* Co(VO)2(PO4)2 (P21/c): r2SCAN+U shear modulus 57.5 GPa, Young's modulus 146 GPa, Poisson ratio 0.27, density 3.72 g/cm³, hydrostatic bulk modulus 101 GPa, universal anisotropy index 0.63
* monoclinic Ag$_{2}$YSbSe$_{4}$ (P2/m): r2SCAN energy of formation -0.8 eV per atom
* monoclinic Pa$_{2}$PBr$_{2}$ (C2/m): r2SCAN+rVV10 states at Fermi level with spin-orbit coupling 0.69 per eV per atom
* monoclinic Ga$_{2}$Ni$_{8}$Si (C2/m): r2SCAN volume 11 Å³ per atom
* trigonal BiSrRbBr$_{6}$ (P-31c): r2SCAN+rVV10 shifted to the HSE06 gap refractive index at 589 nm (across c) 1.94, refractive index at 589 nm (along c) 1.93
* orthorhombic Zn$_{3}$NiCa$_{4}$ (Pmm2): r2SCAN interband ε2 (0.5 eV) 78, interband ε2 (0.75 eV) 39, interband ε2 (1 eV) 25, interband ε2 (1.25 eV) 17, interband ε2 (1.5 eV) 14, interband ε2 (2 eV) 9.8
* AgCuIn2Te2Se2 (C2): r2SCAN+rVV10 elastic constant (C46) -0.6 GPa
* Li4SnGeO6 (C2): r2SCAN hole mass (at 17° from the normal to the ab plane) 1.9 m_e, hole mass (along b) 2.4 m_e, hole mass (at 17° from a) 3.9 m_e